We ran PBEsol on a neutral Al vacancy (site 1 of 6) in Ta2NbNi3Al6 [Cm, No. 8] (36-atom cell) and found that its density of states within about 0.4 eV of the Fermi level is 0.678 states/eV per atom.